Task: estimate the transition-state theory on RPBE//r2SCAN+rVV10 result for the etch step (*O)3SiF + H2O(g) → (*O)2SiF(OH) + *OH (H2O breaking the Si-O back bond) on α-cristobalite SiO2 (101) slab, NH2 coverage 4.9 nm⁻² (1.63 nm² cell) (remark: r2SCAN+rVV10 missed its lab check on barriers; the surface is metastable, as it has a lower form).
Answer: base-10 logarithm of the reaction rate in s⁻¹ per unoccupied site, starting from the gaseous reactant at 1 Torr and 25 °C -21.2, base-10 logarithm of the reaction rate in s⁻¹ per unoccupied site, starting from the gaseous reactant at 1 Torr and 250 °C -11.5, base-10 logarithm of the reaction rate in s⁻¹ per unoccupied site, starting from the gaseous reactant at 1 Torr and 600 °C -6.2 and decadic logarithm of the barrier-crossing rate constant in s⁻¹ from the adsorbed state at 25 °C -13.4

Task: estimate the transition-state theory on HSE06-D3(BJ)//r2SCAN+rVV10 with a CCSD(T) cluster correction result for the etch step (*N)SiF3 + HF(g) → *NH + SiF4(g) (HF breaking the last Si-N back bond; once the site has reacted with 2 HF) on β-Si3N4(0001) surface with 6.0 F atoms and 6.0 NH groups per nm² (1.50 nm² cell) (remark: r2SCAN+rVV10 missed its lab check on barriers).
Answer: base-10 logarithm of the reaction rate in s⁻¹ per unoccupied site, starting from the gaseous reactant at 1 Torr and 25 °C -15.8, base-10 logarithm of the reaction rate in s⁻¹ per unoccupied site, starting from the gaseous reactant at 1 Torr and 250 °C -8.1, base-10 logarithm of the reaction rate in s⁻¹ per unoccupied site, starting from the gaseous reactant at 1 Torr and 600 °C -3.9, decadic logarithm of the barrier-crossing rate constant in s⁻¹ from the adsorbed state at 25 °C -10.5 and decadic logarithm of the barrier-crossing rate constant in s⁻¹ from the adsorbed state at 250 °C -1.2

Task: estimate the transition-state theory on HSE06-D3(BJ)//r2SCAN+rVV10 with a ωB97M-V cluster correction result for the reaction Ge2H6(g) → Ge2H5* + H* (dissociative adsorption) at the two atoms of the upper terrace's last dimer (bare Si and bare Si) on otherwise H-saturated Si(001)(2×1) containing rebonded SB steps (4.73 nm² cell) (remark: r2SCAN+rVV10 missed its lab check on barriers).
Answer: log₁₀ of the rate of crossing the barrier from the gas, per free site, in s⁻¹, at p = 1 Torr and T = 400 °C 2.5, log₁₀ of the rate of crossing the barrier from the gas, per free site, in s⁻¹, at p = 1 Torr and T = 600 °C 2.2, log₁₀ of the rate of crossing the barrier from the gas, per free site, in s⁻¹, at p = 1 Torr and T = 800 °C 2.1, log₁₀ of the rate of crossing the barrier from the gas, per free site, in s⁻¹, at p = 1 Torr and T = 1000 °C 2.1, log k (base 10, s⁻¹) referenced to the adsorbed state, T = 400 °C 10.4 and log k (base 10, s⁻¹) referenced to the adsorbed state, T = 600 °C 10.8

Q: What does transition-state theory on rev-vdW-DF2//r2SCAN+rVV10 give for the ligand transfer F* + CCl4 → Cl* + CFCl3, which hands Cl to a top Al atom (originally bonded to 2 O and 2 F) on fluorinated alpha-Al2O3(0001), 10.2 F/nm² (1.37 nm² cell) (remark: r2SCAN+rVV10 missed its lab check on barriers; the starting site has a lower form)?
A: The log10 of the rate per vacant site in s⁻¹ for barrier crossing from the gas phase, 1 Torr and 150 °C is -0.9, the log10 of the rate per vacant site in s⁻¹ for barrier crossing from the gas phase, 1 Torr and 250 °C is -0.4, the log10 of the rate per vacant site in s⁻¹ for barrier crossing from the gas phase, 1 Torr and 350 °C is -0.1, the common logarithm of the elementary-step rate constant in s⁻¹ at 150 °C, referenced to the adsorbed state is 7.3, the common logarithm of the elementary-step rate constant in s⁻¹ at 250 °C, referenced to the adsorbed state is 8.2 and the common logarithm of the elementary-step rate constant in s⁻¹ at 350 °C, referenced to the adsorbed state is 8.8.

Task: estimate the transition-state theory on rev-vdW-DF2//r2SCAN+rVV10 result for the reaction GeH3SiH3(g) → GeH3* + SiH3* (dissociative adsorption) at the two atoms of one dimer (bare Ge and bare Ge) on otherwise H-covered Ge(001)-2×1 (2.56 nm² cell) (remark: r2SCAN+rVV10 missed its lab check on barriers).
Answer: log₁₀ of the rate of crossing the barrier from the gas, per free site, in s⁻¹, at p = 1 Torr and T = 300 °C 0.0, log₁₀ of the rate of crossing the barrier from the gas, per free site, in s⁻¹, at p = 1 Torr and T = 400 °C 0.2, log₁₀ of the rate of crossing the barrier from the gas, per free site, in s⁻¹, at p = 1 Torr and T = 500 °C 0.3, log k (base 10, s⁻¹) referenced to the adsorbed state, T = 300 °C 7.3, log k (base 10, s⁻¹) referenced to the adsorbed state, T = 400 °C 8.1 and log k (base 10, s⁻¹) referenced to the adsorbed state, T = 500 °C 8.6

Task: estimate the transition-state theory on rev-vdW-DF2//r2SCAN+rVV10 result for the ligand transfer F* + AlCl(CH3)2 → CH3* + AlFCl(CH3), which hands CH3 to a top Sr atom (originally bonded to 7 F) on (111) surface of SrF2 (1.29 nm² cell) (remark: r2SCAN+rVV10 missed its lab check on barriers; a higher saddle may lie on the way; the products lie above the transition state).
Answer: log10 of the rate per vacant site in s⁻¹ for barrier crossing from the gas phase, 1 Torr and 350 °C -7.2, common logarithm of the elementary-step rate constant in s⁻¹ at 150 °C, referenced to the adsorbed state -15.8, common logarithm of the elementary-step rate constant in s⁻¹ at 250 °C, referenced to the adsorbed state -10.4 and common logarithm of the elementary-step rate constant in s⁻¹ at 350 °C, referenced to the adsorbed state -6.7

Task: estimate the transition-state theory on r2SCAN+rVV10 result for the etch step (*N)(*O)2Si(NH2) + HF(g) → (*N)(*O)2SiF + NH3(g) (HF replacing NH2) on amorphous Si2N2O terminated with 1.7 NH2, 3.4 OH and 3.4 NH groups per nm² (at the Si that starts bonded to O at 1.63, O at 1.64, N at 1.71 and N at 1.72 Å, whose 1.71 Å bond breaks, 1.18 nm² cell) (remark: this method missed its lab check on barriers; its edge-sharing tetrahedra may be unusually reactive; one patch of a glass that a learned potential made; one site of one small amorphous model; the surface is metastable, as it has a lower form).
Answer: base-10 logarithm of the reaction rate in s⁻¹ per unoccupied site, starting from the gaseous reactant at 1 Torr and 600 °C 4.0, decadic logarithm of the barrier-crossing rate constant in s⁻¹ from the adsorbed state at 25 °C 2.0, decadic logarithm of the barrier-crossing rate constant in s⁻¹ from the adsorbed state at 250 °C 6.7 and decadic logarithm of the barrier-crossing rate constant in s⁻¹ from the adsorbed state at 600 °C 9.3

Q: What does transition-state theory on HSE06-D3(BJ)//r2SCAN+rVV10 give for the reaction Zn(C2H5)2(g) → ZnC2H5* + C2H5* (dissociative adsorption) at two atoms of one trimer (bare As and bare As) on clean (111)B surface of InAs with 2×2 reconstruction (1.92 nm² cell) (remark: r2SCAN+rVV10 missed its lab check on barriers)?
A: The log₁₀ of the rate of crossing the barrier from the gas, per free site, in s⁻¹, at p = 1 Torr and T = 400 °C is 0.2, the log₁₀ of the rate of crossing the barrier from the gas, per free site, in s⁻¹, at p = 1 Torr and T = 550 °C is 0.3, the log₁₀ of the rate of crossing the barrier from the gas, per free site, in s⁻¹, at p = 1 Torr and T = 700 °C is 0.4, the log k (base 10, s⁻¹) referenced to the adsorbed state, T = 400 °C is 6.5, the log k (base 10, s⁻¹) referenced to the adsorbed state, T = 550 °C is 7.6 and the log k (base 10, s⁻¹) referenced to the adsorbed state, T = 700 °C is 8.4.

Q: What does transition-state theory on r2SCAN+rVV10 give for the etch step ClF3(g) → ClF2 (near the surface, with no covalent bond to it) + F (on 1 Se), where the ClF2 is held as an anion (ClF3 breaking its Cl-F bond) on monolayer WSe2 (1.51 nm² cell) (remark: not checked against measurements)?
A: The base-10 logarithm of the reaction rate in s⁻¹ per unoccupied site, starting from the gaseous reactant at 1 Torr and 250 °C is 3.9, the base-10 logarithm of the reaction rate in s⁻¹ per unoccupied site, starting from the gaseous reactant at 1 Torr and 600 °C is 3.5, the decadic logarithm of the barrier-crossing rate constant in s⁻¹ from the adsorbed state at 25 °C is 9.0, the decadic logarithm of the barrier-crossing rate constant in s⁻¹ from the adsorbed state at 250 °C is 10.6 and the decadic logarithm of the barrier-crossing rate constant in s⁻¹ from the adsorbed state at 600 °C is 11.4.

Q: What does transition-state theory on HSE06-D3(BJ)//r2SCAN+rVV10 give for the reaction Zn(CH3)2(g) → ZnCH3* + CH3* (dissociative adsorption; ZnCH3 goes to the P atom and CH3 to the In atom) at two bonded surface atoms (bare In and bare P) on (111)A-oriented InP with a clean 2×2 surface (1.80 nm² cell) (remark: r2SCAN+rVV10 missed its lab check on barriers)?
A: The log₁₀ of the rate of crossing the barrier from the gas, per free site, in s⁻¹, at p = 1 Torr and T = 700 °C is 4.2, the log k (base 10, s⁻¹) referenced to the adsorbed state, T = 400 °C is 11.7, the log k (base 10, s⁻¹) referenced to the adsorbed state, T = 550 °C is 11.8 and the log k (base 10, s⁻¹) referenced to the adsorbed state, T = 700 °C is 11.8.